Calculated properties

flake-C10 adsorbed on Rh(111), flake-C10: two fused rings of six bare carbon atoms by RPBE//rev-vdW-DF2 (remark: the same calculation in rev-vdW-DF2 missed its lab check) => formation energy relative to CH4(g) and H2(g) 20.71 eV
atomic O on O-precovered Ru(0001) (5.0 O/nm²), in-plane cell area 1.59 nm² by r2SCAN+rVV10//rev-vdW-DF2 (remark: the same calculation in rev-vdW-DF2 missed its lab check on clean surfaces) => formation energy relative to H2O(g) and H2(g) -0.14 eV
Ni(cyclo[CCHCHCHCH])(NO) surface species on (111)-oriented nickel by rev-vdW-DF2 (remark: this method missed its lab check; a ligand is bound by another atom than usual) => ΔE_f (vs. Ni(s), CH4(g), NH3(g), H2O(g), H2(g)) 6.97 eV
Ir(cyclo[C(CHCH3)CHCHCHCH])(cod) adsorbed on Ir(111), cod: 1,5-cyclooctadiene by r2SCAN+rVV10//rev-vdW-DF2 (remark: the same calculation in rev-vdW-DF2 missed its lab check) => energy of formation from Ir(s), CH4(g) and H2(g) 12.89 eV
CCHCHCCHC on the silicon-terminated (021) surface of C49-phase TiSi2 (lattice parameters a < c < b) by rev-vdW-DF2 (remark: this method missed its lab check) => formation energy relative to CH4(g) and H2(g) 6.98 eV
NbCp(CO)3 adsorbed on Si-terminated NbSi2(10-12) by RPBE//rev-vdW-DF2 (remark: the same calculation in rev-vdW-DF2 missed its lab check; the surface itself rearranges) => E_form using solid Nb and CH4, H2O and H2 gases as references 11.30 eV
C2 on the N/Ti-terminated (100) surface of TiN by r2SCAN+rVV10//rev-vdW-DF2 (remark: the same calculation in rev-vdW-DF2 missed its lab check) => formation energy relative to CH4(g) and H2(g) 5.55 eV
interstitial N2 molecule in a-InGaZnO of composition In:Ga:Zn = 4:1:1, cavity-adjacent position occupied in the 0 charge state by molecular N2, both N atoms uncoordinated by metal, ε_F at the CBM, chemical potential taken from N2 gas by DFT-HSE06 (remark: a learned potential made the glass; not checked against measurements; without dispersion; one site in one model) => defect formation energy E^f[X^q] for q = 0 1.48 eV
CoH(PF3)2 on the Al/Co-terminated (110) surface of CoAl by rev-vdW-DF2 (remark: this method missed its lab check; some starts fell apart, so it may be short-lived) => E_form using solid Co and HF, PH3 and H2 gases as references -5.14 eV
Ir(PF3)3(ads) on IrSi(011) (b < a < c setting) with outermost Si layer by r2SCAN+rVV10//rev-vdW-DF2 (remark: the same calculation in rev-vdW-DF2 missed its lab check) => E_form using solid Ir and HF, PH3 and H2 gases as references -9.02 eV
Si vacancy near the SiO2/Si0.75Ge0.25(001) interface (Si0.75Ge0.25 strained to Si), 4.8 Å into the Si0.75Ge0.25 from interface 2, at a site bonded to 1 Ge + 3 Si, Fermi level at the VBM of Si0.75Ge0.25, against Si by DFT-r2SCAN (remark: one site in one model; a nearby site is lower; a lower state of another sort isn't counted; includes a wider rearrangement of the stack; not checked against measurements) => E^f (q = -2) 4.27 eV
substitutional N at the O site in a-InGaZnO with In:Ga:Zn = 2:3:1, O site, d(O–Ga) = 1.95, 2.12 Å and d(O–In) = 2.13, 2.30 Å in the defect-free cell, E_F = E_CBM, chemical potentials from ½N2 and ½O2 by DFT-r2SCAN (remark: a learned potential made the glass; not checked against measurements, and a related check on crystals missed; one site in one model) => defect formation energy E^f[X^q] for q = +1 5.40 eV, defect formation energy E^f[X^q] for q = -1 3.89 eV
SiH2OH on tetragonal MoSi2(112) with Si termination by rev-vdW-DF2 (remark: this method missed its lab check) => ΔE_f (vs. H2O(g), SiH4(g), H2(g)) -1.62 eV
N on O's site in amorphous In-Ga-Zn oxide (In:Ga:Zn = 3:2:1), at an O site originally bonded to Ga at 1.85 Å, Ga at 1.97 Å, In at 2.25 Å, In at 2.63 Å, Fermi level at the conduction band minimum, against ½N2 and ½O2 by DFT-HSE06 (remark: a learned potential made the glass; not checked against measurements, and a related check on crystals missed; one site in one model) => defect formation energy E^f[X^q] for q = +1 5.85 eV
O at an interstitial site in amorphous In-Ga-Zn oxide (In:Ga:Zn = 5:1:6 at. ratio), at a site where it rests at charge 0 as a peroxide ion, with O bonded to Zn at 2.15 Å, In at 2.26 Å, Zn at 2.45 Å, and O bonded to Zn at 2.01 Å, In at 2.23 Å, Ga at 2.32 Å, Fermi level at the conduction band minimum, against ½O2 by HSE06 (relaxed in HSE06) (remark: a learned potential made the glass; not checked against measurements, and a related check on crystals missed; one site in one model) => defect formation energy E^f[X^q] for q = 0 0.77 eV, defect formation energy E^f[X^q] for q = -2 -0.13 eV
Cl at an interstitial site in amorphous In-Ga-Zn oxide (In:Ga:Zn = 1:4:1 at. ratio), at a site where it relaxes in charge state -1 to a chloride ion with one Cl–Ga bond of 2.40 Å and two Cl–In bonds of 2.63 and 2.91 Å, Fermi level at the CBM, relative to ½Cl2 by DFT-r2SCAN (remark: a learned potential made the glass; not checked against measurements; one site in one model) => defect formation energy E^f[X^q] for q = -1 -0.95 eV
CH3C(CH2)(CH3)NH2 adsorbed on the Cu(111) surface by r2SCAN+rVV10//rev-vdW-DF2 (remark: the same calculation in rev-vdW-DF2 missed its lab check) => ΔE_f (vs. CH4(g), NH3(g), H2(g)) 2.84 eV
Mo(C6H6)(CO)2 adsorbed on the Mo(110) surface by r2SCAN+rVV10//rev-vdW-DF2 (remark: the same calculation in rev-vdW-DF2 missed its lab check) => E_form using solid Mo and CH4, H2O and H2 gases as references 6.92 eV
AlH(N(CH3)3) adsorbed on Al-terminated θ-CuAl2(001) by r2SCAN+rVV10//rev-vdW-DF2 (remark: the same calculation in rev-vdW-DF2 missed its lab check) => E_form using solid Al and CH4, NH3 and H2 gases as references 1.89 eV
SiClI2 on tetragonal WSi2(112) with Si termination by optB88-vdW//rev-vdW-DF2 (remark: the same calculation in rev-vdW-DF2 missed its lab check) => formation energy referenced to gas-phase HCl, SiH4, HI and H2 -3.72 eV
O2 as a molecular interstitial in an amorphous Ga2O3 matrix, next to a void, where at charge 0 it settles as triplet-state O2, both O atoms lacking metal bonds, Fermi level at the bottom of the conduction band, O2 gas as the reference state by DD-PBE0 (remark: a learned potential made the glass; not checked against measurements, and a related check on crystals missed; without dispersion; one site in one model) => defect formation energy E^f[X^q] for q = 0 1.37 eV, defect formation energy E^f[X^q] for q = -1 -0.19 eV, defect formation energy E^f[X^q] for q = -2 -1.76 eV
IrH(CO)3 on the Al/Ir-terminated (110) surface of IrAl by rev-vdW-DF2 (remark: this method missed its lab check; some starts fell apart, so it may be short-lived) => E_form using solid Ir and CH4, H2O and H2 gases as references 3.69 eV
an O vacancy near the interface of HfO2/SiO2 on Si(001), 2.6 Å into the amorphous SiO2 from interface 4, the lower (001) face of Si against SiO2, at a site bonded to 2 Si, Fermi level at the VBM of Si, against O2 molecules by DFT-HSE06 (remark: one site in one model; includes a wider rearrangement of the stack; not converged with the cell's size; not checked against measurements) => E^f (q = 0) 5.46 eV
+2 charge state of the peroxide created when holes self-trap in amorphous 1:1:4 In-Ga-Zn oxide, on atoms within a few Å of an O site at the top of the valence band, originally bonded to Zn at 1.90 Å, Zn at 2.00 Å, Zn at 2.04 Å, Zn at 2.05 Å, Fermi level at the conduction band minimum, against the perfect film by DFT-r2SCAN (remark: a learned potential made the glass; not checked against measurements, and a related check on crystals missed; one site in one model; includes a lasting rearrangement of the glass; the holes would rather be in the valence band) => defect formation energy E^f[X^q] for q = +2 2.85 eV